{"compound": "CoPt2", "space_group": "I41/amd", "system": "(0 0 1) face, 5.7 Å thick layer", "method": "HSE", "E_vac − EF [eV]": 5.1}
{"compound": "CuIn4", "space_group": "C2/m", "system": "neutral Cu vacancy, 30-atom supercell, In-rich conditions", "method": "r2SCAN+rVV10", "remark": "doubtful: it includes the strain energy of another functional's geometry", "energy of formation [eV]": 0.4}